First-principles data

1. Ga–O bond cleavage in Ga(OH)2(H2O)-OGa(OH)2(H2O) (a cluster model of Ga2O3) by H2PO4⁻ in aqueous solution, 3 additional explicit water molecules, 1 M etchant, pathway in which the metal first binds the incoming group: ωB97M-V/SMD//B3LYP-D4 (remark: this method missed its lab check; the change with temperature is unreliable; the metal has fewer neighbors than in many solids, so may react far more easily than its film; the metal may hold too few waters; ωB97M-V's barriers on metals are below measured ones; forms with a further bridge, which can be much lower, were left out) ΔG‡ at 80 °C (maximum rise in G from the reactants or any prior minimum) 22.9 kJ/mol, log10 of the per-bond transition state theory rate in s⁻¹ at 80 °C in 1 M etchant 9.5, ΔG‡ at 160 °C (maximum rise in G from the reactants or any prior minimum) 35.6 kJ/mol, log10 of the per-bond transition state theory rate in s⁻¹ at 160 °C in 1 M etchant 8.7
2. breaking of the silicon-silicon bond in SiH2(OH)-Si(SiH3)3 (a molecular model of silicon) by HF under aqueous conditions, associative pathway, 3 additional explicit waters, etchant concentration 1 mol/L: ωB97M-V/SMD//B3LYP-D4 (remark: this method missed its lab check; the change with temperature is unreliable) ΔG‡ at 80 °C (maximum rise in G from the reactants or any prior minimum) 63.6 kJ/mol, log10 of the per-bond transition state theory rate in s⁻¹ at 80 °C in 1 M etchant 3.5
3. H2SO4 attack on a Hf(OH)3-OHf(OH)3 cluster representing HfO2 with Hf–O bond rupture in aqueous medium, 3 more waters included explicitly, 1 mol dm⁻³ etchant with its components already associated, metal first takes up the new ligand: ωB97M-V/SMD//B3LYP-D4 (remark: this method missed its lab check; the change with temperature is unreliable; the metal has fewer neighbors than in many solids, so may react far more easily than its film; the metal may hold too few waters; ωB97M-V's barriers on metals are below measured ones; forms with a further bridge, which can be much lower, were left out) ΔG‡ at 80 °C (maximum rise in G from the reactants or any prior minimum) 58.9 kJ/mol, base-10 logarithm of the per-bond Eyring rate in s⁻¹ at 80 °C and a pre-associated etchant concentration of 1 mol L⁻¹ 4.2, ΔG‡ at 160 °C (maximum rise in G from the reactants or any prior minimum) 59.4 kJ/mol, base-10 logarithm of the per-bond Eyring rate in s⁻¹ at 160 °C and a pre-associated etchant concentration of 1 mol L⁻¹ 5.8
4. Si-Si oxidation in the SiH2(OH)-SiH(SiH3)2 silicon cluster model by H2O2(aq), 3 more waters included explicitly, 1 mol dm⁻³ etchant, oxidation proceeds stepwise: ωB97M-V/SMD//B3LYP-D4 (remark: this method missed its lab check; the change with temperature is unreliable) ΔG‡ at 80 °C (maximum rise in G from the reactants or any prior minimum) 102.0 kJ/mol, log10 of the per-bond transition state theory rate in s⁻¹ at 80 °C in 1 M etchant -2.2
5. HF attack on a SiF3-OSiH3 cluster representing SiO2 with Si–O bond rupture in aqueous medium, associative pathway, 3 additional explicit waters, etchant concentration 1 mol/L: ωB97M-V/SMD//B3LYP-D4 (remark: this method missed its lab check; the change with temperature is unreliable) ΔG‡ at 80 °C (maximum rise in G from the reactants or any prior minimum) 43.7 kJ/mol, log10 of the per-bond transition state theory rate in s⁻¹ at 80 °C in 1 M etchant 6.4
6. cleavage of the Si–O bond in Si(OH)3-OH by aqueous H2SO4, reactants plus 3 explicit H2O, preformed etchant complex conc. 1 M, associative mechanism: ωB97M-V/SMD//B3LYP-D4 (remark: this method missed its lab check; the change with temperature is unreliable) ΔG‡ at 80 °C (maximum rise in G from the reactants or any prior minimum) 60.9 kJ/mol, base-10 logarithm of the per-bond Eyring rate in s⁻¹ at 80 °C and a pre-associated etchant concentration of 1 mol L⁻¹ 3.9, ΔG‡ at 160 °C (maximum rise in G from the reactants or any prior minimum) 76.6 kJ/mol, base-10 logarithm of the per-bond Eyring rate in s⁻¹ at 160 °C and a pre-associated etchant concentration of 1 mol L⁻¹ 3.7
7. aqueous SiH(SiH3)2-H + NH2O⁻ reaction (Si-H cleavage, Si cluster model), associative pathway, 3 additional explicit waters, etchant concentration 1 mol/L: ωB97M-V/SMD//B3LYP-D4 (remark: this method missed its lab check; the change with temperature is unreliable) ΔG‡ at 80 °C (maximum rise in G from the reactants or any prior minimum) 80.8 kJ/mol, log10 of the per-bond transition state theory rate in s⁻¹ at 80 °C in 1 M etchant 0.9
8. aqueous cleavage of the Si-O bond of Si(CH3)2-O in the ring Si(CH3)2O(SiH2O)2 (a cluster model of a low-k organosilicate) by water (helped by H3PO4), direct reaction in 1 M etchant without forming an adduct, 3 extra explicit solvent waters: ωB97M-V/SMD//B3LYP-D4 (remark: this method missed its lab check; the change with temperature is unreliable) ΔG‡ at 80 °C (maximum rise in G from the reactants or any prior minimum) 104.3 kJ/mol, log10 of the per-bond transition state theory rate in s⁻¹ at 80 °C in 1 M etchant -2.6, ΔG‡ at 160 °C (maximum rise in G from the reactants or any prior minimum) 120.4 kJ/mol, log10 of the per-bond transition state theory rate in s⁻¹ at 160 °C in 1 M etchant -1.6
9. the aqueous cleavage of the Ge-Ge bond of Ge(GeH3)F2-GeH3 (a cluster model of germanium) by F⁻, 3 further explicit waters, etchant at 1 mol/L, associative path: ωB97M-V/SMD//B3LYP-D4 (remark: this method missed its lab check; the change with temperature is unreliable; B3LYP-D4 and ωB97M-V disagree, so the saddle may be misplaced; ωB97M-V's barriers for Ge and SiGe are far above those from measured etch rates) ΔG‡ at 80 °C (maximum rise in G from the reactants or any prior minimum) 135.8 kJ/mol, log10 of the per-bond transition state theory rate in s⁻¹ at 80 °C in 1 M etchant -7.2
10. aqueous Si(OH)3-CH2SiH3 + H3O⁺ acid hydrolysis reaction (Si–C cleavage, cluster model of SiC or SiCO), direct reaction in 1 M etchant without forming an adduct, 6 extra explicit solvent waters: ωB97M-V/SMD//B3LYP-D4 (remark: this method missed its lab check; the change with temperature is unreliable; probably too high, as the hydronium must stay beside the bond) ΔG‡ at 80 °C (maximum rise in G from the reactants or any prior minimum) 167.8 kJ/mol, log10 of the per-bond transition state theory rate in s⁻¹ at 80 °C in 1 M etchant -11.9, ΔG‡ at 160 °C (maximum rise in G from the reactants or any prior minimum) 183.1 kJ/mol, log10 of the per-bond transition state theory rate in s⁻¹ at 160 °C in 1 M etchant -9.1
11. ethylenediamine-mediated hydrolysis of the Si–Ge linkage in the SiGe model compound Si(GeH3)(OH)2-GeH3 under aqueous conditions, associative pathway, 3 additional explicit waters, etchant concentration 1 mol/L: ωB97M-V/SMD//B3LYP-D4 (remark: this method missed its lab check; the change with temperature is unreliable; ωB97M-V's barriers for Ge and SiGe are far above those from measured etch rates) ΔG‡ at 80 °C (maximum rise in G from the reactants or any prior minimum) 51.3 kJ/mol, log10 of the per-bond transition state theory rate in s⁻¹ at 80 °C in 1 M etchant 5.3
12. aqueous oxidation of the Si-As bond of Si(OH)3-AsH2 (a cluster model of arsenic-doped silicon) by HO2⁻, 3 more waters included explicitly, 1 mol dm⁻³ etchant, oxidation proceeds stepwise: ωB97M-V/SMD//B3LYP-D4 (remark: this method missed its lab check; the change with temperature is unreliable) ΔG‡ at 80 °C (maximum rise in G from the reactants or any prior minimum) 41.8 kJ/mol, log10 of the per-bond transition state theory rate in s⁻¹ at 80 °C in 1 M etchant 6.7
13. wet-etch step in which aqueous HF breaks the Si-O bond of the arsenic-doped oxide model SiF3-OAs(OH)2, associative pathway, 3 additional explicit waters, etchant concentration 1 mol/L: ωB97M-V/SMD//B3LYP-D4 (remark: this method missed its lab check; the change with temperature is unreliable) ΔG‡ at 80 °C (maximum rise in G from the reactants or any prior minimum) 54.2 kJ/mol, log10 of the per-bond transition state theory rate in s⁻¹ at 80 °C in 1 M etchant 4.8
14. HF-induced splitting of the Si–N bond in a water-solvated silicon nitride cluster (Si(NH2)2(OH)-NH2), associative pathway, 3 additional explicit waters, etchant concentration 1 mol/L: ωB97M-V/SMD//B3LYP-D4 (remark: this method missed its lab check; the change with temperature is unreliable; ωB97M-V's Si-N barriers are far below those from measured etch rates) ΔG‡ at 80 °C (maximum rise in G from the reactants or any prior minimum) 19.3 kJ/mol, log10 of the per-bond transition state theory rate in s⁻¹ at 80 °C in 1 M etchant 10.0
15. hydrolytic cleavage of the tin–oxygen bond of the SnO2 model compound Sn(OH)3-OSn(OH)3 by H2O in an aqueous medium, 1 further explicit water, in pure water, hydrolysis: ωB97M-V/SMD//B3LYP-D4 (remark: this method missed its lab check; the change with temperature is unreliable; the metal has fewer neighbors than in many solids, so may react far more easily than its film; the metal may hold too few waters; ωB97M-V's barriers on metals are below measured ones; forms with a further bridge, which can be much lower, were left out) ΔG‡ at 80 °C (maximum rise in G from the reactants or any prior minimum) 32.3 kJ/mol, base-10 logarithm of the per-bond Eyring rate (s⁻¹) in neat water at 80 °C 8.1, ΔG‡ at 160 °C (maximum rise in G from the reactants or any prior minimum) 33.1 kJ/mol, base-10 logarithm of the per-bond Eyring rate (s⁻¹) in neat water at 160 °C 9.0
16. H3PO4-induced Hf–N bond rupture in the oxidized hafnium nitride surface model Hf(OH)3-NHHf(OH)3 under aqueous conditions, 3 additional explicit water molecules, 1 M etchant, pathway in which the metal first binds the incoming group: ωB97M-V/SMD//B3LYP-D4 (remark: this method missed its lab check; the change with temperature is unreliable; rough, as its top isn't a saddle; the metal has fewer neighbors than in many solids, so may react far more easily than its film; the metal may hold too few waters; ωB97M-V's barriers on metals are below measured ones; forms with a further bridge, which can be much lower, were left out) ΔG‡ at 80 °C (maximum rise in G from the reactants or any prior minimum) 67.7 kJ/mol, log10 of the per-bond transition state theory rate in s⁻¹ at 80 °C in 1 M etchant 2.9, ΔG‡ at 160 °C (maximum rise in G from the reactants or any prior minimum) 67.9 kJ/mol, log10 of the per-bond transition state theory rate in s⁻¹ at 160 °C in 1 M etchant 4.8
17. Si(SiH3)F2-SiH3 + OH⁻ + N(CH3)4⁺ (aqueous Si–Si cleavage, Si cluster model), reactants plus 3 explicit H2O, preformed etchant complex conc. 1 M, associative mechanism: ωB97M-V/SMD//B3LYP-D4 (remark: this method missed its lab check; the change with temperature is unreliable) ΔG‡ at 80 °C (maximum rise in G from the reactants or any prior minimum) 40.4 kJ/mol, base-10 logarithm of the per-bond Eyring rate in s⁻¹ at 80 °C and a pre-associated etchant concentration of 1 mol L⁻¹ 6.9
18. cleavage of the Si–O bond in Si(CH3)3-OSi(OH)3 (a model cluster for a silylated oxide or low-k dielectric) by aqueous H2PO4⁻, direct reaction in 1 M etchant without forming an adduct, 3 extra explicit solvent waters: ωB97M-V/SMD//B3LYP-D4 (remark: this method missed its lab check; the change with temperature is unreliable) ΔG‡ at 80 °C (maximum rise in G from the reactants or any prior minimum) 124.6 kJ/mol, log10 of the per-bond transition state theory rate in s⁻¹ at 80 °C in 1 M etchant -5.6, ΔG‡ at 160 °C (maximum rise in G from the reactants or any prior minimum) 140.4 kJ/mol, log10 of the per-bond transition state theory rate in s⁻¹ at 160 °C in 1 M etchant -4.0
19. HF-induced Zr–O bond scission in Zr(OH)3-OSi(OH)3 (a cluster representing zirconium silicate) in water, 3 additional explicit water molecules, 1 M etchant, pathway in which the metal first binds the incoming group: ωB97M-V/SMD//B3LYP-D4 (remark: this method missed its lab check; the change with temperature is unreliable; the metal has fewer neighbors than in many solids, so may react far more easily than its film; the metal may hold too few waters; ωB97M-V's barriers on metals are below measured ones; forms with a further bridge, which can be much lower, were left out) ΔG‡ at 80 °C (maximum rise in G from the reactants or any prior minimum) 57.5 kJ/mol, log10 of the per-bond transition state theory rate in s⁻¹ at 80 °C in 1 M etchant 4.4
20. the aqueous cleavage of the Si-N bond of Si(OSiH3)3-NHSiH3 (a cluster model of silicon oxynitride) by H3PO4, 3 further explicit waters, etchant at 1 mol/L, associative path: ωB97M-V/SMD//B3LYP-D4 (remark: this method missed its lab check; the change with temperature is unreliable; ωB97M-V's Si-N barriers are far below those from measured etch rates) ΔG‡ at 80 °C (maximum rise in G from the reactants or any prior minimum) 69.1 kJ/mol, log10 of the per-bond transition state theory rate in s⁻¹ at 80 °C in 1 M etchant 2.6, ΔG‡ at 160 °C (maximum rise in G from the reactants or any prior minimum) 87.3 kJ/mol, log10 of the per-bond transition state theory rate in s⁻¹ at 160 °C in 1 M etchant 2.4
21. Si–Ge bond cleavage in SiH(GeH3)(OH)-GeH3 (a cluster model of SiGe) by HF2⁻ in aqueous solution, associative pathway, 3 additional explicit waters, etchant concentration 1 mol/L: ωB97M-V/SMD//B3LYP-D4 (remark: this method missed its lab check; the change with temperature is unreliable; a lower path may exist; ωB97M-V's barriers for Ge and SiGe are far above those from measured etch rates) ΔG‡ at 80 °C (maximum rise in G from the reactants or any prior minimum) 57.7 kJ/mol, log10 of the per-bond transition state theory rate in s⁻¹ at 80 °C in 1 M etchant 4.3
22. H3PO4 attack on a ZrF3-OZr(OH)3 cluster representing ZrO2 with Zr–O bond rupture in aqueous medium, 3 additional explicit water molecules, 1 M etchant, pathway in which the metal first binds the incoming group: ωB97M-V/SMD//B3LYP-D4 (remark: this method missed its lab check; the change with temperature is unreliable; the metal has fewer neighbors than in many solids, so may react far more easily than its film; the metal may hold too few waters; ωB97M-V's barriers on metals are below measured ones; forms with a further bridge, which can be much lower, were left out) ΔG‡ at 80 °C (maximum rise in G from the reactants or any prior minimum) 62.7 kJ/mol, log10 of the per-bond transition state theory rate in s⁻¹ at 80 °C in 1 M etchant 3.6, ΔG‡ at 160 °C (maximum rise in G from the reactants or any prior minimum) 62.4 kJ/mol, log10 of the per-bond transition state theory rate in s⁻¹ at 160 °C in 1 M etchant 5.4
23. aqueous oxidation of the Si-Si bond of SiF-Si under the dimer of a nine-atom cage cut from Si(100) and capped with H (a cluster model of silicon) by peracetic acid, 3 more waters included explicitly, 1 mol dm⁻³ etchant, oxidation proceeds stepwise: ωB97M-V/SMD//B3LYP-D4 (remark: this method missed its lab check; the change with temperature is unreliable) ΔG‡ at 80 °C (maximum rise in G from the reactants or any prior minimum) 84.7 kJ/mol, log10 of the per-bond transition state theory rate in s⁻¹ at 80 °C in 1 M etchant 0.3
24. the aqueous cleavage of the Si-Si bond of SiH2-SiH2 in the ring SiH2(SiH2)3 (a cluster model of amorphous silicon) by OH⁻, 3 further explicit waters, etchant at 1 mol/L, direct path with no adduct: ωB97M-V/SMD//B3LYP-D4 (remark: this method missed its lab check; the change with temperature is unreliable) ΔG‡ at 80 °C (maximum rise in G from the reactants or any prior minimum) 62.9 kJ/mol, log10 of the per-bond transition state theory rate in s⁻¹ at 80 °C in 1 M etchant 3.6